| Crystal | Space group | Functional | Result |
|---|---|---|---|
| Au-Al compound AuAl7 | Fm-3m, #225 | r²SCAN | plasma energy ħω_p 7.01 eV; root-mean-square Fermi velocity 9.78 ×10⁵ m/s; ρλ 10.5 ×10⁻¹⁶ Ω m² |
| Zr-Zn-Al compound Zr6ZnAl | P4/mmm, #123 | r²SCAN | plasma energy ħω_p 3.39 eV; root-mean-square Fermi velocity 3.13 ×10⁵ m/s; ρλ 14.5 ×10⁻¹⁶ Ω m²; ωp,min 3.34 eV; largest principal plasma frequency 3.48 eV; resistivity–mean free path product along the best axis 13.9 ×10⁻¹⁶ Ω m² |
| ZrNbO4 | I41md | r²SCAN | plasma energy ħω_p 1.50 eV; root-mean-square Fermi velocity 1.70 ×10⁵ m/s; ρλ 39.7 ×10⁻¹⁶ Ω m²; ωp,min 1.42 eV; largest principal plasma frequency 1.65 eV; resistivity–mean free path product along the best axis 30.1 ×10⁻¹⁶ Ω m² |
| titanium niobium iron boride Ti2NbFe5B2 | P4/mbm, #127 | r²SCAN | plasma energy ħω_p 1.95 eV; root-mean-square Fermi velocity 1.98 ×10⁵ m/s; ρλ 27.4 ×10⁻¹⁶ Ω m²; ωp,min 1.76 eV; largest principal plasma frequency 2.29 eV; resistivity–mean free path product along the best axis 19.2 ×10⁻¹⁶ Ω m² |
| europium gold antimonide EuAuSb | P63/mmc, #194 | r2SCAN+rVV10 | plasma energy ħω_p 1.53 eV; root-mean-square Fermi velocity 4.45 ×10⁵ m/s; ρλ 108 ×10⁻¹⁶ Ω m²; ωp,min 0.68 eV; largest principal plasma frequency 1.81 eV; resistivity–mean free path product along the best axis 80.8 ×10⁻¹⁶ Ω m² |
| Y3GaOS | P21/m | r²SCAN | plasma energy ħω_p 2.45 eV; root-mean-square Fermi velocity 4.12 ×10⁵ m/s; ρλ 35.0 ×10⁻¹⁶ Ω m²; ωp,min 1.56 eV; largest principal plasma frequency 2.93 eV; resistivity–mean free path product along the best axis 27.7 ×10⁻¹⁶ Ω m² |
| silver manganese selenide AgMn4Se8 | F-43m, #216 | r²SCAN | plasma energy ħω_p 2.15 eV; root-mean-square Fermi velocity 3.11 ×10⁵ m/s; ρλ 35.9 ×10⁻¹⁶ Ω m²; degree of spin polarization of the current 100 % |
| Na-Ag compound NaAg2 | Fd-3m, #227 | r²SCAN | plasma energy ħω_p 6.17 eV; root-mean-square Fermi velocity 10.6 ×10⁵ m/s; ρλ 13.8 ×10⁻¹⁶ Ω m² |
| V5B2S | I4/mcm, #140 | r²SCAN | plasma energy ħω_p 4.05 eV; root-mean-square Fermi velocity 3.65 ×10⁵ m/s; ρλ 11.6 ×10⁻¹⁶ Ω m²; ωp,min 3.82 eV; largest principal plasma frequency 4.47 eV; resistivity–mean free path product along the best axis 10.0 ×10⁻¹⁶ Ω m² |
| Mg-Cu-In compound Mg2CuIn3 | Cmcm, #63 | r²SCAN | plasma energy ħω_p 6.57 eV; root-mean-square Fermi velocity 10.0 ×10⁵ m/s; ρλ 12.6 ×10⁻¹⁶ Ω m²; ωp,min 5.54 eV; largest principal plasma frequency 7.50 eV; resistivity–mean free path product along the best axis 10.4 ×10⁻¹⁶ Ω m² |
| calcium palladium antimonide Ca2Pd3Sb | R-3m, #166 | r²SCAN | plasma energy ħω_p 4.69 eV; root-mean-square Fermi velocity 6.44 ×10⁵ m/s; ρλ 15.6 ×10⁻¹⁶ Ω m²; ωp,min 3.92 eV; largest principal plasma frequency 5.93 eV; resistivity–mean free path product along the best axis 10.7 ×10⁻¹⁶ Ω m² |
| barium palladium ruthenium oxide Ba2PdRuO6 | I4/m, #87 | r²SCAN | plasma energy ħω_p 1.82 eV; root-mean-square Fermi velocity 2.42 ×10⁵ m/s; ρλ 36.4 ×10⁻¹⁶ Ω m²; ωp,min 0.39 eV; largest principal plasma frequency 2.21 eV; resistivity–mean free path product along the best axis 24.6 ×10⁻¹⁶ Ω m² |